Computed values

GaSb (F-43m) with Mg on 6.25% of the Ga sites (1.1×10²¹ cm⁻³), periodic array of neutral dopants, at the undoped r2SCAN+rVV10 lattice, no spin-orbit coupling by DFT (r2SCAN) (remark: the same calculation in HSE06 missed its lab check) → calculated change in E_g with doping (host-like valence edge to host-like conduction edge) 0.074 eV
ZnO (P63mc) with Sr on 1.39% of the Zn sites (5.9×10²⁰ cm⁻³), periodic array of neutral dopants, at the undoped r2SCAN lattice, no spin-orbit coupling by TASK on r2SCAN geometries (remark: the same calculation in HSE06 missed its lab check) → calculated change in E_g with doping (host-like valence edge to host-like conduction edge) 0.041 eV
chlorine-doped anatase TiO2 (I41/amd), 3.12% O-site substitution, 1.8×10²¹ cm⁻³, neutral-dopant supercell, cell held at the pristine r2SCAN lattice, mirror-only site symmetry, spin-orbit coupling omitted by TASK on r2SCAN geometries (remark: the same calculation in HSE06 missed its lab check) → calculated change in E_g with doping (host-like valence edge to host-like conduction edge) 0.217 eV
AlSb (F-43m) with Be on 3.12% of the Al sites (5.4×10²⁰ cm⁻³), periodic array of neutral dopants, at the undoped r2SCAN+rVV10 lattice, no spin-orbit coupling by HSE06 on r2SCAN geometries (remark: this method missed its lab check) → calculated change in E_g with doping (host-like valence edge to host-like conduction edge) -0.036 eV
BP (space group F-43m) doped with Ge to 1.3×10²¹ cm⁻³ (3.12% substitution of P), periodic dopants in charge state q = 0, undoped lattice parameters from r2SCAN, w/o SOC by HSE06 on r2SCAN geometries (remark: this method missed its lab check) → calculated change in E_g with doping (host-like valence edge to host-like conduction edge) -0.161 eV
bulk InSb (F-43m) in which 1.56% of the antimony sites are occupied by silicon (impurity density 2.3×10²⁰ cm⁻³), periodically repeated neutral impurity, at the pure host's r2SCAN+rVV10 lattice constants, SOC not included by TASK on r2SCAN geometries (remark: the same calculation in HSE06 missed its lab check) → calculated change in E_g with doping (host-like valence edge to host-like conduction edge) 0.002 eV
Se-doped cubic BN (F-43m) with 6.25% of the N sites substituted (5.3×10²¹ cm⁻³), periodic dopants in charge state q = 0, undoped lattice parameters from r2SCAN, w/o SOC by TASK on r2SCAN geometries (remark: the same calculation in HSE06 missed its lab check) → calculated change in E_g with doping (host-like valence edge to host-like conduction edge) -0.829 eV
Si3Ge in the P-4m2 structure with 0.521% substitution of Si by Bi (1.9×10²⁰ cm⁻³), ordered alloy host, neutral periodic dopants, site surrounded by 2 Si and 2 Ge, undoped r2SCAN lattice kept, Wyckoff site symmetry mm2, no SOC by LAK on r2SCAN geometries (remark: the same calculation in HSE06 missed its lab check; another form is close in energy, and other methods may prefer it) → calculated change in E_g with doping (host-like valence edge to host-like conduction edge) -0.011 eV